Computed values

[HSE06] Ni₆Pt₅V (space group Immm, orthorhombic), neutral antisite vanadium on the Pt sublattice (site 2 of 3), 36-site supercell, all Δμ = 0 relative to the elemental phases (remark: doubtful: it includes the strain energy of another functional's geometry): energy of formation = -1.03 eV
[HSE06] Ge₂HfTa₂Ti (space group I4mm, tetragonal): DOS within ~0.4 eV of E_F = 0.379 states/eV per atom
[GGA-PBEsol] N₂Sc₃ (space group P3̄m1, trigonal), neutral N vacancy defect, 35-atom cell, Sc-rich growth conditions: energy of formation = 0.50 eV
[SOGGA11] Au₂Cu₃InSn₆ (space group P3̄m1, trigonal): DOS within ~0.4 eV of E_F = 0.398 states/eV per atom